Simulation summary

DFT (LDA) run on Zn5S2SeTe2 [R3m] finished: mean atomic volume = 22.4 Å³ per atom